compound	case	theory	remark	Hirshfeld charge on the Zr atom [e]	least positive Hirshfeld charge on one methoxo ligand [e]	most positive Hirshfeld charge on one methoxo ligand [e]	Hirshfeld charge on the phosphine ligand [e]	Hirshfeld spin population on the Zr atom	lowest Hirshfeld spin population on one methoxo ligand
gaseous Zr(OMe)4(PH3)⁻	doublet, anion of: tetramethoxo(phosphine)zirconium	ωB97X-D3(BJ)	the ion is at best metastable	0.58	-0.36	-0.35	-0.16	0.42	0.01